Simulation summary

Q: What does PBEsol give for PbNaCsF$_6$ [P312]?
A: The C$_{33}$ is 22.56 GPa, the C$_{44}$ is 9.39 GPa, the VRH Poisson's ratio is 0.325, the polycrystalline longitudinal sound velocity is 2.634 km/s, the isotropic aggregate V$_S$ is 1.342 km/s and the θ$_D$ from elastic constants is 161.3 K.

Task: estimate the PBEsol result for Ni$_7$Ge [Fm-3m] ((001) in-plane biaxial strain of +3.6%, no out-of-plane cell relaxation).
Answer: lowest optical phonon frequency at Γ (imaginary shown as negative) 92.96 cm-1